With DD-PBE0 on HSE06 geometries, we obtain for Nb on Ga's site in zinc-blende GaP [F-43m] (charge +1, spin 1/2, about D2d symmetry, nucleus: P with 4 Ga at 2.35 to 2.37 Å, 5.94 Å from the atom with the most spin, mean of 4 alike) (remark: the isotropic part lacks core polarization) an isotropic ³¹P hyperfine coupling constant of -1.08 MHz and an axial hyperfine parameter b of phosphorus-31 (with A∥ = a + 2b) of -0.68 MHz.
Calculations on the complex formed by antisite P on the In sublattice and an In vacancy (P_{In}–V_{In}) in InP (charge 0, spin 1/2, about Cs symmetry, nucleus: P with 4 P at 2.18 to 2.27 Å, part of the defect, 6.6 Å from the atom with the most spin) with PBEsol on HSE06 geometries (remark: a lower, rearranged state exists; the isotropic part lacks core polarization; in a test radical the isotropic part was over 25% off the all-electron value) yield an isotropic ³¹P hyperfine coupling constant of -3.45 MHz and an axial hyperfine parameter b of phosphorus-31 (with A∥ = a + 2b) of 0.33 MHz.